Compound & Symmetry & System & Theory & Remark & Result \\
\hline
Pt6AgSb & Fm-3m & on the lattice of Pt6CuSb & r2SCAN+D3(BJ) & - & DOS near E$_F$ (about ±0.2 eV) 0.645 states/eV per atom \\
CGeTi$_2$ & #160 & - & vdW-DF2 & - & DOS near E$_F$ (about ±0.2 eV) 0.520 states/eV per atom; mean Fermi speed 3.912 10⁵ m/s \\
AsAu & #74 & fixed AuP cell & OFR2 & - & DOS near E$_F$ (about ±0.2 eV) 0.012 states/eV per atom \\
GeSiTiW & #25 & - & HSE06 hybrid DFT & - & DOS near E$_F$ (about ±0.2 eV) 0.280 states/eV per atom \\
Ba$_3$Ca & #221 & - & DFT (PBEsol) & - & DOS near E$_F$ (about ±0.2 eV) 1.947 states/eV per atom; mean Fermi speed 2.057 10⁵ m/s; free-carrier plasma energy averaged over all directions 2.665 eV; ρ$_{0λ}$ averaged over transport directions 15.80 10⁻¹⁶ Ω m² \\
MoNb$_2$Sc & #71 & - & DFT (PBEsol) & - & DOS near E$_F$ (about ±0.2 eV) 1.305 states/eV per atom; mean Fermi speed 3.525 10⁵ m/s; Voigt–Reuss–Hill shear modulus 52.43 GPa; modulus of elasticity (Hill average) 140.1 GPa; free-carrier plasma energy averaged over all directions 5.804 eV; ρ$_{0λ}$ averaged over transport directions 6.287 10⁻¹⁶ Ω m² \\
Au$_2$InNi & #123 & fixed PdAu$_2$In cell & vdW-DF-C09 & - & DOS near E$_F$ (about ±0.2 eV) 0.599 states/eV per atom; mean Fermi speed 4.976 10⁵ m/s; largest single-site spin moment (m$_{max}$) 0.000 μ_B \\
Mn$_2$OSe & #156 & pressure: 1 GPa & HSE06 hybrid DFT & - & DOS near E$_F$ (about ±0.2 eV) 0.032 states/eV per atom; spin polarization near E$_F$ 98.79 %; largest single-site spin moment (m$_{max}$) 4.471 μ_B \\
AuGaSSe & P63mc & on the lattice of InGaSSe & rVV10 & - & DOS near E$_F$ (about ±0.2 eV) 0.767 states/eV per atom \\
tantalum diantimonide & #139 & - & r2SCAN meta-GGA & - & DOS near E$_F$ (about ±0.2 eV) 0.494 states/eV per atom; free-carrier plasma energy averaged over all directions 6.683 eV; Drude plasma frequency for light polarized in the basal plane 6.831 eV; bare c-axis plasma frequency ω$_p$,c 6.376 eV; ρ$_{0λ}$ averaged over transport directions 10.18 10⁻¹⁶ Ω m²; basal-plane ρλ 9.636 10⁻¹⁶ Ω m² \\
CuIr$_3$ & #65 & +2.4% uniaxial deformation along [100], cell otherwise fixed & LDA+SOC & - & DOS near E$_F$ (about ±0.2 eV) 1.415 states/eV per atom; mean Fermi speed 2.811 10⁵ m/s \\
Lu$_2$Rh$_2$Sb & #71 & fixed La$_2$Rh$_2$Sb cell & HSE06 hybrid DFT & - & DOS near E$_F$ (about ±0.2 eV) 0.322 states/eV per atom \\
GaSbSSe2 & P3m1 & - & DFT-LDA & - & DOS near E$_F$ (about ±0.2 eV) 0.073 states/eV per atom; elastic modulus C$_{11}$ 45.26 GPa; elastic modulus C$_{12}$ 89.05 GPa; elastic modulus C$_{13}$ 19.65 GPa; elastic modulus C$_{33}$ 52.14 GPa; elastic modulus C$_{44}$ 6.94 GPa \\
Re$_2$S$_5$TeW & #156 & fixed WTa$_2$S$_5$Te cell & HSE06+D3(BJ) & - & DOS near E$_F$ (about ±0.2 eV) 0.416 states/eV per atom \\
Ti2ZrVGe2 & P-4m2 & -1.5% biaxial strain in the (001) plane & DFT (PBEsol) & - & DOS near E$_F$ (about ±0.2 eV) 0.825 states/eV per atom; E$_{strained}$ − E$_{unstrained}$ 6.191 meV per atom; half-trace of the in-plane stress tensor (compression negative) -4.270 GPa \\
AlAuCaLi & #36 & fixed CaMgAuAl cell & HSE06 hybrid DFT & - & DOS near E$_F$ (about ±0.2 eV) 0.375 states/eV per atom \\
inverse Heusler GaMn$_2$Ni & #216 & - & r2SCAN meta-GGA & - & DOS near E$_F$ (about ±0.2 eV) 0.901 states/eV per atom; mean Fermi speed 2.384 10⁵ m/s; spin polarization near E$_F$ -67.61 %; largest single-site spin moment (m$_{max}$) 4.081 μ_B \\
SeTi$_2$ & #194 & fixed Hf$_2$Se cell & r2SCAN meta-GGA & - & DOS near E$_F$ (about ±0.2 eV) 0.887 states/eV per atom \\
MoN & P63/mmc & +1.2% biaxial strain in the (11-20) plane & r2SCAN meta-GGA & - & DOS near E$_F$ (about ±0.2 eV) 0.363 states/eV per atom; E$_{strained}$ − E$_{unstrained}$ 6.920 meV per atom; half-trace of the in-plane stress tensor (compression negative) 9.098 GPa \\
NSn & #189 & - & HSE06 hybrid DFT & - & DOS near E$_F$ (about ±0.2 eV) 0.119 states/eV per atom \\
AgBaIn$_6$ & #123 & - & HSE06 hybrid DFT & doubtful: the k-mesh, or the interpolation on it, may be too coarse & DOS near E$_F$ (about ±0.2 eV) 0.312 states/eV per atom \\
Au$_2$CaSn$_2$ & #139 & - & PBEsol+D3(BJ) & - & DOS near E$_F$ (about ±0.2 eV) 0.322 states/eV per atom \\
titanium(II) selenide & #194 & - & r2SCAN meta-GGA & - & DOS near E$_F$ (about ±0.2 eV) 0.647 states/eV per atom; mean Fermi speed 2.493 10⁵ m/s \\
CaCu$_3$Ti$_2$ & #123 & fixed CaTi$_2$Ir$_3$ cell & MS1 & - & DOS near E$_F$ (about ±0.2 eV) 0.685 states/eV per atom; spin polarization near E$_F$ -0.31 %; largest single-site spin moment (m$_{max}$) 0.566 μ_B \\
ZrMoSe3Te & P3m1 & +1.5% shear strain between [1-100] and [0001] & MS2 & - & DOS near E$_F$ (about ±0.2 eV) 0.318 states/eV per atom \\
Cd$_3$FeIr$_2$ & #123 & - & HISS & not the ground state & DOS near E$_F$ (about ±0.2 eV) 0.199 states/eV per atom; spin polarization near E$_F$ 5.83 %; largest single-site spin moment (m$_{max}$) 3.478 μ_B \\
dicalcium cuprate & #71 & -3% uniaxial deformation along [100], cell otherwise fixed & r2SCAN meta-GGA & - & DOS near E$_F$ (about ±0.2 eV) 0.114 states/eV per atom; E$_{strained}$ − E$_{unstrained}$ 7.010 meV per atom; σ$_{uniaxial}$ (tensile > 0) -6.217 GPa \\
InGa2AlAs4 & C2/m & - & DFT (PBEsol) & - & DOS near E$_F$ (about ±0.2 eV) 0.381 states/eV per atom \\
Ta2AuAl & Cmm2 & - & rev-vdW-DF2 & - & DOS near E$_F$ (about ±0.2 eV) 0.516 states/eV per atom; mean Fermi speed 3.959 10⁵ m/s \\
dinickel boride & #140 & pressure: 1.5 GPa & AM05 & - & DOS near E$_F$ (about ±0.2 eV) 0.607 states/eV per atom \\
AlNbPd$_2$ & #123 & pressure: 8 GPa & DFT (PBEsol) & - & DOS near E$_F$ (about ±0.2 eV) 0.566 states/eV per atom; mean Fermi speed 4.845 10⁵ m/s \\
LiMgY$_2$ & #99 & - & r2SCAN meta-GGA & - & DOS near E$_F$ (about ±0.2 eV) 1.203 states/eV per atom; mean Fermi speed 2.252 10⁵ m/s; free-carrier plasma energy averaged over all directions 2.993 eV; Drude plasma frequency for light polarized in the basal plane 3.203 eV; bare c-axis plasma frequency ω$_p$,c 2.521 eV; ρ$_{0λ}$ averaged over transport directions 14.97 10⁻¹⁶ Ω m² \\